Relaxed structures from a DFT study of the etch step (*N)2(*NH)SiF + HF(g) → (*N)(*NH)SiF2 + *NH (HF breaking the Si-N back bond (to *N)) on amorphous Si3N4 with 4.3 F and 4.3 NH per nm²

They can include metastable forms, forms that only their symmetry keeps from distorting, and reference structures, such as a clean host or a free molecule. Many lattices were held, and may come from another functional. Learned potentials proposed many of the starting structures, and made any amorphous part.

A slab (6 F, 19 H, 41 N and 31 Si atoms), relaxed in r2SCAN+rVV10 with the first 39 atoms held:
97
Lattice="10.7284 0 0 0.5929 10.8538 0 0 0 22.5" pbc="T T F"
H 2.188 4.547 6
H 5.754 2.33 6.18
H 10.494 4.261 6.169
H 3.997 7.335 6.398
H 6.981 8.052 6.418
H 3.483 2.948 6.589
H 6.258 10.457 6.727
H 5.228 4.859 6.786
Si 1.007 4.577 6.898
H 1.956 8.568 7.009
H 10.335 1.802 7.179
N 3.734 6.919 7.282
Si 5.192 1.868 7.478
N 3.711 2.662 7.536
N 8.811 6.255 7.483
H 2.967 10.382 7.474
N 5.474 0.144 7.553
H 8.732 0.884 7.606
H 11.187 8.916 7.608
N 0.959 6.191 7.706
Si 7.428 7.49 7.714
N 8.138 0.096 7.828
Si 4.791 5.75 7.882
Si 2.231 7.385 7.867
N 10.335 8.554 8.019
N 1.193 3.546 8.275
Si 10.277 6.88 8.401
N 3.258 10.443 8.433
Si 10.619 2.415 8.501
N 6.178 6.616 8.522
Si 6.697 0.455 8.707
N 6.376 2.136 8.839
Si 2.889 3.427 8.774
Si 9.291 9.658 8.783
Si 8.696 4.95 8.914
N 7.897 8.588 8.904
N 9.094 3.269 8.985
N 3.942 4.813 9.137
N 2.371 7.853 9.543
Si 2.265 0.801 9.615
N 0.542 1.138 9.559
Si 3.479 9.262 9.638
Si 7.496 3.033 9.815
N 9.794 5.961 9.792
N 7.269 4.739 9.883
N 3.086 2.268 10.001
N 4.98 8.649 10.032
Si 6.641 8.916 10.037
Si 6.42 6.198 10.212
N 7.105 10.531 10.347
N 9.644 10.512 10.313
Si 3.923 5.097 10.827
N 3.412 10.568 10.814
Si 10.525 0.254 10.889
Si 1.954 7.069 11.11
N 7.053 7.579 11.07
N 5.006 6.293 11.235
N 2.294 5.339 11.277
N 7.789 2.446 11.417
Si 10.014 5.755 11.462
Si 8.427 10.329 11.52
Si 3.659 2.457 11.63
N 4.641 3.806 11.643
Si 4.693 7.944 11.638
N 0.962 9.68 11.617
N 11.095 7.058 11.745
N 10.494 4.11 11.828
N 3.028 7.994 12.143
N 4.752 1.269 12.212
Si 9.421 2.745 12.233
Si 4.395 10.701 12.244
N 10.48 1.358 12.251
Si 1.427 4.243 12.341
Si 10.634 8.57 12.443
N 8.953 8.858 12.374
Si 6.47 1.749 12.49
N 8.703 6.023 12.533
Si 7.914 7.512 12.512
N 2.206 2.705 12.562
H 4.989 4.091 12.553
N 5.275 9.268 12.622
N 7.384 0.387 12.893
Si 2.13 9.351 12.851
Si 1.263 1.403 13.202
H 8.635 5.411 13.337
N 2.94 10.837 13.325
H 5.413 9.138 13.623
F 6.307 2.791 13.682
F 8.978 3.04 13.734
F 1.404 4.931 13.781
F 7.03 7.558 13.838
H 7.947 10.744 13.772
N 0.862 8.794 13.877
H 0.961 8.122 14.625
F 0.81 1.759 14.673
H 3.75 10.501 14.827
F 4.423 10.108 15.382

A slab (6 F, 19 H, 41 N and 31 Si atoms), relaxed in r2SCAN+rVV10 with the first 39 atoms held:
97
Lattice="10.7284 0 0 0.5929 10.8538 0 0 0 22.5" pbc="T T F"
H 2.188 4.547 6
H 5.754 2.33 6.18
H 10.494 4.261 6.169
H 3.997 7.335 6.398
H 6.981 8.052 6.418
H 3.483 2.948 6.589
H 6.258 10.457 6.727
H 5.228 4.859 6.786
Si 1.007 4.577 6.898
H 1.956 8.568 7.009
H 10.335 1.802 7.179
N 3.734 6.919 7.282
Si 5.192 1.868 7.478
N 3.711 2.662 7.536
N 8.811 6.255 7.483
H 2.967 10.382 7.474
N 5.474 0.144 7.553
H 8.732 0.884 7.606
H 11.187 8.916 7.608
N 0.959 6.191 7.706
Si 7.428 7.49 7.714
N 8.138 0.096 7.828
Si 4.791 5.75 7.882
Si 2.231 7.385 7.867
N 10.335 8.554 8.019
N 1.193 3.546 8.275
Si 10.277 6.88 8.401
N 3.258 10.443 8.433
Si 10.619 2.415 8.501
N 6.178 6.616 8.522
Si 6.697 0.455 8.707
N 6.376 2.136 8.839
Si 2.889 3.427 8.774
Si 9.291 9.658 8.783
Si 8.696 4.95 8.914
N 7.897 8.588 8.904
N 9.094 3.269 8.985
N 3.942 4.813 9.137
N 2.371 7.853 9.543
N 0.527 1.113 9.525
Si 2.247 0.791 9.609
Si 3.474 9.261 9.637
Si 7.521 3.022 9.845
N 9.801 5.947 9.791
N 7.266 4.731 9.894
N 3.041 2.258 10.015
N 4.967 8.648 10.048
Si 6.635 8.92 10.039
Si 6.413 6.193 10.212
N 7.081 10.54 10.341
N 9.642 10.524 10.302
Si 3.917 5.097 10.827
N 3.361 10.552 10.819
Si 10.544 0.222 10.871
Si 1.935 7.1 11.11
N 7.044 7.576 11.059
N 5.005 6.285 11.244
N 2.304 5.382 11.297
N 8.104 2.513 11.402
Si 10.018 5.794 11.464
Si 8.4 10.423 11.491
Si 3.595 2.454 11.646
N 4.583 3.773 11.592
Si 4.664 7.931 11.648
N 11.069 7.096 11.721
N 0.915 9.663 11.652
N 10.591 4.197 11.891
Si 9.682 2.773 12.008
N 10.622 1.372 12.188
N 2.993 8.002 12.169
Si 4.233 10.632 12.309
N 4.504 1.217 12.375
H 5.141 4.002 12.402
Si 1.509 4.326 12.428
Si 10.554 8.582 12.442
N 8.879 8.915 12.368
Si 7.886 7.539 12.502
N 8.731 6.078 12.552
N 5.229 9.252 12.642
N 2.205 2.764 12.652
N 7.555 0.534 12.868
Si 2.04 9.315 12.92
Si 7.39 2.212 13.107
F 6.683 3.683 13.107
Si 1.298 1.401 13.245
H 4.756 1.48 13.329
H 8.497 5.39 13.255
N 2.837 10.778 13.382
F 8.982 2.832 13.633
H 5.449 9.094 13.62
H 8.042 10.824 13.704
F 1.472 5.05 13.847
F 6.99 7.542 13.827
N 0.753 8.744 13.906
F 6.838 1.993 14.63
H 0.823 8.036 14.624
F 0.746 1.783 14.68

A slab (6 F, 19 H, 41 N and 31 Si atoms), relaxed in r2SCAN+rVV10 with the first 39 atoms held:
97
Lattice="10.7284 0 0 0.5929 10.8538 0 0 0 22.5" pbc="T T F"
H 2.188 4.547 6
H 5.754 2.33 6.18
H 10.494 4.261 6.169
H 3.997 7.335 6.398
H 6.981 8.052 6.418
H 3.483 2.948 6.589
H 6.258 10.457 6.727
H 5.228 4.859 6.786
Si 1.007 4.577 6.898
H 1.956 8.568 7.009
H 10.335 1.802 7.179
N 3.734 6.919 7.282
Si 5.192 1.868 7.478
N 3.711 2.662 7.536
N 8.811 6.255 7.483
H 2.967 10.382 7.474
N 5.474 0.144 7.553
H 8.732 0.884 7.606
H 11.187 8.916 7.608
N 0.959 6.191 7.706
Si 7.428 7.49 7.714
N 8.138 0.096 7.828
Si 4.791 5.75 7.882
Si 2.231 7.385 7.867
N 10.335 8.554 8.019
N 1.193 3.546 8.275
Si 10.277 6.88 8.401
N 3.258 10.443 8.433
Si 10.619 2.415 8.501
N 6.178 6.616 8.522
Si 6.697 0.455 8.707
N 6.376 2.136 8.839
Si 2.889 3.427 8.774
Si 9.291 9.658 8.783
Si 8.696 4.95 8.914
N 7.897 8.588 8.904
N 9.094 3.269 8.985
N 3.942 4.813 9.137
N 2.371 7.853 9.543
Si 2.264 0.801 9.615
N 0.541 1.138 9.559
Si 3.48 9.262 9.638
Si 7.495 3.033 9.815
N 9.794 5.961 9.792
N 7.268 4.738 9.882
N 3.085 2.268 10.001
N 4.98 8.649 10.033
Si 6.641 8.916 10.038
Si 6.421 6.198 10.211
N 7.105 10.531 10.347
N 9.644 10.509 10.314
Si 3.923 5.098 10.827
N 3.41 10.567 10.815
Si 10.524 0.253 10.89
Si 1.953 7.069 11.109
N 7.058 7.577 11.067
N 5.007 6.294 11.235
N 2.294 5.339 11.276
N 7.787 2.447 11.417
Si 10.015 5.754 11.461
Si 8.426 10.326 11.521
Si 3.658 2.457 11.629
N 4.641 3.806 11.643
Si 4.691 7.944 11.638
N 0.962 9.681 11.621
N 11.095 7.057 11.745
N 10.495 4.109 11.826
N 3.027 7.993 12.144
N 4.751 1.268 12.207
Si 9.42 2.745 12.231
Si 4.395 10.702 12.243
N 10.478 1.358 12.25
Si 1.427 4.243 12.34
Si 10.634 8.569 12.445
N 8.952 8.857 12.377
Si 6.468 1.748 12.49
N 8.704 6.021 12.534
Si 7.915 7.509 12.51
N 2.205 2.705 12.562
H 4.985 4.091 12.555
N 5.274 9.268 12.618
N 7.381 0.385 12.891
Si 2.13 9.351 12.855
Si 1.261 1.404 13.202
H 8.641 5.412 13.341
N 2.939 10.838 13.327
H 5.453 9.15 13.613
F 6.304 2.786 13.684
F 8.977 3.041 13.732
F 1.403 4.933 13.779
F 7.022 7.554 13.832
H 7.97 10.758 13.78
N 0.862 8.791 13.88
H 0.955 8.122 14.632
F 0.804 1.761 14.671
H 3.838 10.645 14.797
F 4.591 10.383 15.329

A slab (6 F, 19 H, 41 N and 31 Si atoms), relaxed in r2SCAN+rVV10 with the first 39 atoms held:
97
Lattice="10.7284 0 0 0.5929 10.8538 0 0 0 22.5" pbc="T T F"
H 2.188 4.547 6
H 5.754 2.33 6.18
H 10.494 4.261 6.169
H 3.997 7.335 6.398
H 6.981 8.052 6.418
H 3.483 2.948 6.589
H 6.258 10.457 6.727
H 5.228 4.859 6.786
Si 1.007 4.577 6.898
H 1.956 8.568 7.009
H 10.335 1.802 7.179
N 3.734 6.919 7.282
Si 5.192 1.868 7.478
N 3.711 2.662 7.536
N 8.811 6.255 7.483
H 2.967 10.382 7.474
N 5.474 0.144 7.553
H 8.732 0.884 7.606
H 11.187 8.916 7.608
N 0.959 6.191 7.706
Si 7.428 7.49 7.714
N 8.138 0.096 7.828
Si 4.791 5.75 7.882
Si 2.231 7.385 7.867
N 10.335 8.554 8.019
N 1.193 3.546 8.275
Si 10.277 6.88 8.401
N 3.258 10.443 8.433
Si 10.619 2.415 8.501
N 6.178 6.616 8.522
Si 6.697 0.455 8.707
N 6.376 2.136 8.839
Si 2.889 3.427 8.774
Si 9.291 9.658 8.783
Si 8.696 4.95 8.914
N 7.897 8.588 8.904
N 9.094 3.269 8.985
N 3.942 4.813 9.137
N 2.371 7.853 9.543
Si 2.272 0.802 9.618
N 0.549 1.145 9.564
Si 3.479 9.263 9.638
Si 7.489 3.037 9.817
N 9.792 5.961 9.793
N 7.269 4.742 9.885
N 3.092 2.272 10.005
N 4.979 8.647 10.023
Si 6.636 8.919 10.036
Si 6.416 6.201 10.213
N 7.111 10.533 10.345
N 9.653 10.522 10.301
Si 3.923 5.092 10.826
N 3.424 10.567 10.809
Si 10.531 0.258 10.891
Si 1.963 7.067 11.109
N 7.038 7.586 11.082
N 4.997 6.296 11.221
N 2.296 5.333 11.278
N 7.766 2.457 11.431
Si 10.015 5.756 11.464
Si 8.443 10.309 11.501
Si 3.658 2.464 11.639
Si 4.694 7.944 11.633
N 0.967 9.681 11.613
N 4.648 3.809 11.66
N 11.105 7.05 11.741
N 10.488 4.109 11.832
N 3.03 7.998 12.143
N 4.745 1.266 12.215
Si 9.419 2.746 12.236
N 10.471 1.359 12.257
Si 1.425 4.243 12.343
N 8.975 8.847 12.337
Si 4.367 10.706 12.266
Si 10.648 8.563 12.429
Si 6.462 1.7 12.468
N 8.712 6.037 12.54
Si 7.923 7.521 12.51
N 2.204 2.708 12.568
H 4.956 4.156 12.567
N 5.265 9.277 12.615
N 7.381 0.348 12.872
Si 2.131 9.362 12.859
Si 1.266 1.398 13.212
H 8.575 5.4 13.313
N 2.924 10.846 13.314
H 5.549 9.131 13.576
F 8.952 3.055 13.732
F 6.324 2.626 13.784
F 1.394 4.937 13.781
H 8.045 10.757 13.775
F 7.08 7.664 13.856
N 0.858 8.788 13.874
F 6.178 5.124 14.076
H 6.378 4.215 14.181
H 0.958 8.101 14.609
F 0.788 1.783 14.67

A slab (6 F, 19 H, 41 N and 31 Si atoms), relaxed in r2SCAN+rVV10 with the first 39 atoms held:
97
Lattice="10.7284 0 0 0.5929 10.8538 0 0 0 22.5" pbc="T T F"
H 2.188 4.547 6
H 5.754 2.33 6.18
H 10.494 4.261 6.169
H 3.997 7.335 6.398
H 6.981 8.052 6.418
H 3.483 2.948 6.589
H 6.258 10.457 6.727
H 5.228 4.859 6.786
Si 1.007 4.577 6.898
H 1.956 8.568 7.009
H 10.335 1.802 7.179
N 3.734 6.919 7.282
Si 5.192 1.868 7.478
N 3.711 2.662 7.536
N 8.811 6.255 7.483
H 2.967 10.382 7.474
N 5.474 0.144 7.553
H 8.732 0.884 7.606
H 11.187 8.916 7.608
N 0.959 6.191 7.706
Si 7.428 7.49 7.714
N 8.138 0.096 7.828
Si 4.791 5.75 7.882
Si 2.231 7.385 7.867
N 10.335 8.554 8.019
N 1.193 3.546 8.275
Si 10.277 6.88 8.401
N 3.258 10.443 8.433
Si 10.619 2.415 8.501
N 6.178 6.616 8.522
Si 6.697 0.455 8.707
N 6.376 2.136 8.839
Si 2.889 3.427 8.774
Si 9.291 9.658 8.783
Si 8.696 4.95 8.914
N 7.897 8.588 8.904
N 9.094 3.269 8.985
N 3.942 4.813 9.137
N 2.371 7.853 9.543
Si 2.264 0.801 9.615
N 0.541 1.138 9.56
Si 3.48 9.262 9.638
Si 7.495 3.032 9.816
N 9.794 5.961 9.792
N 7.268 4.738 9.883
N 3.085 2.268 10.001
N 4.98 8.647 10.031
Si 6.641 8.916 10.037
Si 6.421 6.198 10.211
N 7.105 10.531 10.346
N 9.644 10.51 10.315
Si 3.923 5.098 10.827
N 3.412 10.567 10.814
Si 10.524 0.254 10.89
Si 1.953 7.069 11.11
N 7.057 7.577 11.068
N 5.007 6.294 11.235
N 2.294 5.339 11.277
N 7.788 2.446 11.418
Si 10.015 5.755 11.461
Si 8.425 10.327 11.521
Si 3.658 2.457 11.63
N 4.64 3.806 11.644
Si 4.691 7.944 11.637
N 0.963 9.682 11.621
N 11.095 7.058 11.745
N 10.495 4.11 11.826
N 3.028 7.994 12.144
N 4.751 1.269 12.207
Si 9.42 2.746 12.232
Si 4.395 10.702 12.243
N 10.479 1.358 12.251
Si 1.427 4.243 12.34
Si 10.634 8.57 12.444
N 8.952 8.857 12.376
Si 6.467 1.747 12.492
N 8.704 6.021 12.534
Si 7.915 7.509 12.51
N 2.205 2.705 12.562
H 4.985 4.092 12.556
N 5.276 9.268 12.616
N 7.38 0.384 12.893
Si 2.13 9.352 12.856
Si 1.262 1.404 13.202
H 8.64 5.411 13.34
N 2.94 10.838 13.327
H 5.467 9.152 13.607
F 6.304 2.785 13.685
F 8.978 3.043 13.732
F 1.403 4.933 13.78
F 7.025 7.555 13.833
H 7.952 10.749 13.776
N 0.861 8.793 13.88
H 0.953 8.123 14.632
F 0.807 1.76 14.672
H 3.876 10.688 14.794
F 4.654 10.464 15.304
